First-principles data

P6/mmm YB2(11-20)/P3121 Se(10-10) was studied in r²SCAN+rVV10 with HSE06 band edges (remark: this method failed a lab check: a barrier's change between two metals on one substrate), where its Schottky barrier Φ_n equals 0.89 eV and its Schottky barrier Φ_p equals 0.69 eV. Lu2O3/4H-SiC was studied in r²SCAN with hybrid band edges (remark: a learned potential made the glass; this method failed a lab check: barrier for electrons), where its conduction-band offset (Lu2O3 minus 4H-SiC) equals -0.023 eV. a WC/InGaP2(110) stack was studied in r²SCAN with HSE06 band edges (remark: this method failed a lab check: a barrier's change between two contacts on one III–V crystal; this method failed a lab check: a barrier's change between two nitrides or other such compounds on Si or Ge), where its Schottky barrier Φ_n equals 0.73 eV and its Schottky barrier Φ_p equals 1.00 eV. Ta5Si3 on AlN(000-1) was studied in r²SCAN with HSE06 band edges (remark: this method failed its lab check), where its Schottky barrier Φ_n equals 2.15 eV and its Schottky barrier Φ_p equals 3.45 eV. Within r²SCAN with HSE06 band edges, a PdSn3/AlGaAs2(001) stack (remark: this method failed its lab check) is found to have a Schottky barrier Φ_n of 0.91 eV and a Schottky barrier Φ_p of 0.82 eV. Within r²SCAN+rVV10 with HSE06 band edges, Pnma TiB(001)/Pm-3m SrTiO3(100) (remark: this method failed a lab check: a barrier's change between two metals on one substrate) is found to have a Schottky barrier Φ_n of 0.27 eV and a Schottky barrier Φ_p of 3.06 eV. amorphous Ho0.6Al0.4O1.5 on GaN was studied in r²SCAN with hybrid band edges (remark: a learned potential made the glass; this method failed a lab check: barrier for electrons; 4f levels left out), where its conduction-band offset (Ho0.6Al0.4O1.5 minus GaN) equals 1.819 eV. Within r²SCAN+rVV10 with HSE06 band edges, the 1L ZrSe3/W(100) interface (remark: the sheet didn't stay whole; this method failed a lab check: a barrier's change between two contacts, against spectra) is found to have a Schottky barrier Φ_n of 0.164 eV and a Schottky barrier Φ_p of 1.06 eV. Within r²SCAN+rVV10 with HSE06 band edges, the 1L phosphorene/Ti3C2Cl2 interface (remark: this method failed a lab check: a barrier's change between two contacts, against spectra) is found to have a Schottky barrier Φ_n of 0.703 eV and a Schottky barrier Φ_p of 0.814 eV. Within r²SCAN with HSE06 band edges, a PdIn/InGaAs2(110) stack (remark: this method failed a lab check: a barrier's change between two contacts on one III–V crystal; this method failed a lab check: a barrier's change between two nitrides or other such compounds on Si or Ge) is found to have a Schottky barrier Φ_n of 0.05 eV and a Schottky barrier Φ_p of 0.47 eV. Within r²SCAN with HSE06 band edges, a VH2/α-Ga2O3(0001) stack (remark: this method failed its lab check) is found to have a Schottky barrier Φ_n of 1.05 eV and a Schottky barrier Φ_p of 3.58 eV. Fm-3m VH2(111) on R-3 MgPSe3(0001) was studied in r²SCAN+rVV10 with HSE06 band edges (remark: this method failed a lab check: a barrier's change between two metals on one substrate), where its Schottky barrier Φ_n equals 1.18 eV and its Schottky barrier Φ_p equals 1.82 eV.